DFT results

r2SCAN+rVV10 predicts that BiGaAlSe4 (P4/nnc) has a shear modulus of 20.8 GPa, a Young's modulus of elasticity of 49.4 GPa, a Poisson's coefficient ν of 0.18, a volumetric mass density of 5.47 g cm⁻³, a bulk modulus (K) of 24.9 GPa and an AU of 0.47.
r2SCAN+U predicts that Sr2MnReO6 double perovskite has a shear modulus of 56.3 GPa, a Young's modulus of elasticity of 148 GPa, a Poisson's coefficient ν of 0.32, a volumetric mass density of 6.65 g cm⁻³, a bulk modulus (K) of 136 GPa and an AU of 0.16.
r2SCAN gives HfMn2 (P63/mmc) a shear modulus of 84.6 GPa, a Young's modulus of elasticity of 191 GPa, a Poisson's coefficient ν of 0.13, a volumetric mass density of 10.1 g cm⁻³, a bulk modulus (K) of 85.2 GPa and an AU of 0.01.
r2SCAN gives Ba7In10 (R-3m) a shear modulus of 17.7 GPa, a Young's modulus of elasticity of 44.2 GPa, a Poisson's coefficient ν of 0.25, a volumetric mass density of 5.81 g cm⁻³, a bulk modulus (K) of 29.4 GPa and an AU of 0.18.